When Ti2VAuN [P4/mmm] is calculated with r²SCAN, the sizes of spin moments (with spin-orbit coupling, V) is 1.38 μB. We ran r2SCAN+U on F₆UZn [C2/m] and found that its sizes of spin moments (with spin-orbit coupling, U) is 1.57 μB and its net spin moment (with spin-orbit coupling) is 1.90 μB per formula unit. When Ba₄GdO₁₂Pt₃ [C2/m] is calculated with r²SCAN, the sizes of spin moments (with spin-orbit coupling, Gd) is 6.78 μB and the net spin moment (with spin-orbit coupling) is 6.33 μB per formula unit. We ran r²SCAN on C₄HgMnN₄Se₄ [I-4] and found that its sizes of spin moments (with spin-orbit coupling, Mn) is 3.92 μB.